First-principles data

formula & space group & case & functional & result \\
\hline
Mo$_2$NbSiC$_4$ & P3m1 & - & HSE06 & theoretical band gap 0.0 eV \\
ordered NaMgP$_{0.5}$Sb$_{0.5}$ & P4mm & - & PBEsol on HSE06 bands + spin-orbit coupling & electron mobility at 300 K (mean over directions) 136.0 cm²/(V s); electron mobility at 300 K (in the basal plane) 142.3 cm²/(V s); electron mobility at 300 K (along c) 123.4 cm²/(V s); hole mobility at 300 K (mean over directions) 36.04 cm²/(V s); hole mobility at 300 K (in the basal plane) 47.63 cm²/(V s); hole mobility at 300 K (along c) 12.87 cm²/(V s) \\
LaMo2Si2C & P4/mmm & - & PET-OMAD-S (machine-learned potential) & formation energy -0.5 eV per atom \\
Sc$_4$P$_3$Se & Pm-3m & - & TPSS & formation energy -1.7 eV per atom \\
ordered K$_{0.5}$Na$_{0.5}$InBr$_2$ & P2/m & - & HSE06 & volume 35 Å³ per atom \\
Cu$_2$AgSbTe$_4$ & I-42m & on the lattice of AgCu2AsTe4 & r2SCAN & density of states within about 0.2 eV of the Fermi level 0.120 states/eV per atom \\
Mg2AuGaSe4 & I-42m & at 8 GPa & r²SCAN+D3(BJ) & volume 22 Å³ per atom \\
Mg$_2$Pb$_3$S$_3$Se$_2$ & R3m & - & PET-MAD-S 1.6 (machine-learned potential) & elastic constant C44 39.32 GPa; Poisson's ratio (Hill average) 0.276; longitudinal speed of sound in a polycrystal 3.948 km/s; transverse speed of sound in a polycrystal 2.195 km/s; elastic Debye temperature 251.9 K \\
TiSeTe & F-43m & - & PET-OMAD-S (machine-learned potential) & bulk modulus 46 GPa \\
SnInSb$_2$ & Cmmm & on the lattice of AuSnSb2 & r2SCAN & density of states within about 0.2 eV of the Fermi level 0.519 states/eV per atom \\
SnBaNaK & F-43m & - & PBEsol & hole mass (harmonic mean over directions) 0.469 m_e; shear modulus (Hill average) 10.57 GPa; Young's modulus (Hill average) 26.76 GPa; elastic constant C11 30.54 GPa; elastic constant C12 13.29 GPa \\
ordered Mo$_{0.5}$W$_{0.5}$SiC$_2$ & P3m1 & - & r2SCAN & density of states within about 0.2 eV of the Fermi level 0.419 states/eV per atom \\